DFT results

## copper germanium selenide (space group Imm2), in the unit cell of Cu$_2$GeS$_3$
DFT-r2SCAN results
N(E) within ~0.2 eV of E$_F$: 0.066 states/eV per atom